Calculated properties

When the dissociation of adsorbed CH$_3$N(CH$_3$)CH$_2$CH$_2$ into adsorbed N(CH$_3$)$_2$ and C$_2$H$_4$ on the Al-terminated Ni$_2$Al$_3$(10$\bar{1}$1) surface is calculated with rev-vdW-DF2 (remark: not checked against measurements), the reaction energy E$_{rxn}$, non-interacting separate adsorbates is -0.80 eV.
When the reaction Al-N + CH3OH → Al-OCH3 + H-N of one molecule with one Al-N bond in AlN in the amorphous state (for cleavage of one 1.83 Å bond chosen for its low final-state energy, with attack on Al bound to 4 N and the leaving N bridging 3 Al at 116° and 136° to the cleaved bond) is calculated with r2SCAN on r2SCAN+rVV10 geometries (remark: the same calculation in r2SCAN+rVV10 missed its lab check on reaction energies; a learned potential made the glass; other bonds change too; the search is unsure in glasses with a metal; the molecule falls apart with no barrier), the energy of reaction from the separated gas molecule and glass, negative when energetically favored is 1.51 eV.
We ran rev-vdW-DF2//r2SCAN+rVV10 on the reaction H2O(g) → OH* + H* (dissociative adsorption) at two atoms of one trimer (bare As and bare As) on bare GaAs(111)B surface in its (2×2) phase (1.66 nm² slab cell) (remark: not checked against measurements; other bonds change too) and found that its reaction energy from separated reactants to product is 1.73 eV.
When H$_2$* dissociation to 2 H* on Ir(211) + 2.2 hfac/nm² (1.82 nm² cell, hfac: hexafluoroacetylacetonate) is calculated with rev-vdW-DF2 (remark: not checked against measurements; it may split as it lands), the reaction energy E$_{rxn}$, non-interacting separate adsorbates is -0.85 eV.
We ran r2SCAN+rVV10 on the reaction Si-O + HBr → Si-Br + H-O of one molecule with one Si-O bond in amorphous SiO$_2$ (OH/Si = 1/6, modeled as Si$_{36}$O$_{75}$H$_6$) (minimum encountered when sampling such bonds) (remark: this method missed its lab check on reaction energies; the glass is a bond-switching model) and found that its energy of reaction from the separated gas molecule and glass, negative when energetically favored is -0.13 eV.
We ran r2SCAN+rVV10//rev-vdW-DF2 on the dissociation of adsorbed CH$_3$CH$_2$I into adsorbed CH$_3$CHI and H on Br-precovered Mo(110) (5.3 Br atoms per nm²) (simulation cell of 1.12 nm² in the surface plane) (remark: not checked against measurements; an adsorbed state may be short-lived) and found that its reaction energy E$_{rxn}$, non-interacting separate adsorbates is 2.25 eV.
When the reaction SiFCH3* → CH3* + SiF* on Mo/Si-terminated tetragonal MoSi2(110) is calculated with rev-vdW-DF2 (remark: not checked against measurements), the reaction energy E$_{rxn}$, non-interacting separate adsorbates is 0.36 eV.
When the reaction Ni(EtCp)* → Ni(cyclo[C(CHCH3)CHCHCHCH])* + H* on Ni/Si-terminated NiSi(010) (axes b < a < c) is calculated with rev-vdW-DF2 (remark: this method puts whole depositions too far uphill; a bond is so stretched that an adsorbate may be little more than its pieces), the reaction energy E$_{rxn}$, non-interacting separate adsorbates is -0.39 eV.
When the reaction Rh(MeCp)(chd)* → Rh(cyclo[C(CH2)CHCHCHCH])(chd)* + H* on Rh(100) (chd: 1,3-cyclohexadiene) is calculated with r2SCAN+rVV10//rev-vdW-DF2 (remark: this method puts whole depositions too far uphill; an adsorbed state has a lower form, perhaps behind a barrier; an adsorbate's ring lies on the surface, and has nearly left its metal), the reaction energy E$_{rxn}$, non-interacting separate adsorbates is -3.48 eV.
We ran rev-vdW-DF2 on r2SCAN+rVV10 geometries on the reaction Si-O + HF → Si-F + H-O of one molecule with one Si-O bond in amorphous La2Si2O7 (at one 1.61 Å bond picked for a low transition state, with the attacked Si bonded to 4 O, and the leaving O to 1 Si and 2 La at angles of 121° and 125° to the bond) (remark: the same calculation in r2SCAN+rVV10 missed its lab check on reaction energies; a learned potential made the glass; other bonds change too; the search is unsure in glasses with a metal; the attacked bond doesn't fully break) and found that its energy of reaction from the separated gas molecule and glass, negative when energetically favored is -0.51 eV.
When the dissociation of Mo(NH$_2$)Cl$_5$* into MoCl$_5$* and NH$_2$* on Mo/N-terminated β-Mo$_2$N(001) is calculated with optB88-vdW//rev-vdW-DF2 (remark: this method puts whole depositions too far uphill), the reaction energy E$_{rxn}$, non-interacting separate adsorbates is -2.23 eV.
When the reaction Hf(cyclo[CCHCHCHCH])Cp(NH)Cl* → Hf(cyclo[CCHCHCHCH])Cp(NH)* + Cl* on Hf/N-terminated HfN(100) is calculated with r2SCAN+rVV10//rev-vdW-DF2 (remark: this method puts whole depositions too far uphill), the reaction energy E$_{rxn}$, non-interacting separate adsorbates is -0.52 eV.
We ran optB88-vdW//rev-vdW-DF2 on the elementary step CH$_3$CH$_2$I* → C$_2$H$_5$* + I* on PF$_3$-covered Ru(0001) with 2.9 preadsorbed PF$_3$ per nm² (simulation cell of 1.02 nm² in the surface plane) (remark: not checked against measurements) and found that its reaction energy E$_{rxn}$, non-interacting separate adsorbates is -1.42 eV.
When the etch step (*N)3Si(NH2) + HF(g) + HF(g) → (*N)3SiF + HF(g) + NH3(g) (HF replacing NH2, with a second HF as the proton's relay) on NH$_2$/NH-terminated β-Si$_3$N$_4$(10$\bar{1}$0) (4.5 NH$_2$/nm², 4.5 NH/nm²) (periodic slab with a lateral area of 1.32 nm²) is calculated with r2SCAN+rVV10 (remark: not checked against measurements), the ΔE (separated reactants → separated products) is -1.13 eV, the ΔE$_{rxn}$ from isolated reactants to adsorbed products (before desorption) is -1.96 eV and the energy change on desorption of both gaseous product molecules is 0.83 eV.
When splitting of chemisorbed CH$_3$NHCH$_2$CH$_2$N(CH$_3$)CH$_3$ into adsorbed CH$_3$N(CH$_3$)CH$_2$CH$_2$NCH$_3$ and a hydrogen adatom on Al-terminated NiAl(100) is calculated with RPBE//rev-vdW-DF2 (remark: not checked against measurements), the reaction energy E$_{rxn}$, non-interacting separate adsorbates is -0.57 eV.
When the elementary step CH$_3$CH$_2$CH$_2$CH$_2$* → CH$_3$CH$_2$CH$_2$CH* + H* on the Al/Cu-terminated η2-CuAl(001) surface, with cell axes ordered b < c < a is calculated with optB88-vdW//rev-vdW-DF2 (remark: not checked against measurements), the reaction energy E$_{rxn}$, non-interacting separate adsorbates is 0.44 eV.
We ran optB88-vdW//rev-vdW-DF2 on the reaction H2* → 2 H* on Al-terminated γ-TiAl(110) precovered with 4.4 N(CH3)2 per nm² (simulation cell of 1.37 nm² in the surface plane) (remark: not checked against measurements) and found that its reaction energy E$_{rxn}$, non-interacting separate adsorbates is -1.49 eV.
We ran optB88-vdW//rev-vdW-DF2 on SiH$_3$Cl(ads) → SiH$_3$(ads) + Cl(ads) on NbSi$_2$(10$\bar{1}$2) (Si termination, I precoverage 5.2 nm⁻²) (simulation cell of 1.53 nm² in the surface plane) (remark: not checked against measurements; the layer rearranges into a higher form than its reference, and a lower one may exist; an adsorbed state may be short-lived) and found that its reaction energy E$_{rxn}$, non-interacting separate adsorbates is -0.70 eV.
We ran rev-vdW-DF2 on cyclo[C(CH$_2$CH$_3$)(SiCl$_2$)CHCHCHCH]_ads → cyclo[C(CH$_2$CH$_3$)(SiCl)CHCHCHCH]_ads + Cl_ads at the Co/Si-terminated CoSi$_2$(110) surface (remark: not checked against measurements) and found that its reaction energy E$_{rxn}$, non-interacting separate adsorbates is -0.02 eV.
When dissociation of adsorbed AlH(CH$_3$)$_2$ into Al(CH$_3$)$_2$* and H* on Al-terminated Al$_3$Ti(110) bearing 3.6 N(CH$_3$)$_2$ per nm² (simulation cell of 1.4 nm² in the surface plane) is calculated with RPBE//rev-vdW-DF2 (remark: this method puts whole depositions too far uphill; the layer rearranges into a higher form than its reference, and a lower one may exist; an adsorbed state may be short-lived; it may split as it lands), the reaction energy E$_{rxn}$, non-interacting separate adsorbates is -0.07 eV.
We ran r2SCAN on r2SCAN+rVV10 geometries on the reaction Si-O + HCl → Si-Cl + H-O of one molecule with one Si-O bond in MgSiO$_3$ in the amorphous state (single site picked for low TS energy, d(Si–O) = 1.55 Å, attacked Si coordination 4 O, leaving O coordination 1 Si + 1 Mg, ∠Si–O–Mg = 151°) (remark: the same calculation in r2SCAN+rVV10 missed its lab check on reaction energies; a learned potential made the glass; other bonds change too; the search is unsure in glasses with a metal; the molecule falls apart with no barrier; the attacked bond doesn't fully break) and found that its energy of reaction from the separated gas molecule and glass, negative when energetically favored is 0.64 eV.
We ran rev-vdW-DF2//r2SCAN+rVV10 on the ligand transfer O* + PCl3 → O-PCl2* + Cl*, which hands Cl to a top Ti atom (originally bonded to 5 O) on bare r-TiO$_2$(110) (r = rutile) (lateral cell area of 1.15 nm²) (remark: not checked against measurements; sensitive to the slab's thickness) and found that its ΔE$_{rxn}$ (separated reactants → product, most favourable site found) is -1.82 eV.
We ran rev-vdW-DF2 on the reaction TiI2* → TiI* + I* on Si/Ti-terminated Ti5Si3(0001) (remark: this method puts whole depositions too far uphill; the program warned about an electronic state) and found that its reaction energy E$_{rxn}$, non-interacting separate adsorbates is -0.55 eV.
When the bond-breaking step SiCl$_2$CH$_3$* → CH$_3$* + SiCl$_2$* on C54-TiSi$_2$(131) (a < b < c) terminated in Si/Ti is calculated with rev-vdW-DF2 (remark: not checked against measurements), the reaction energy E$_{rxn}$, non-interacting separate adsorbates is -0.02 eV.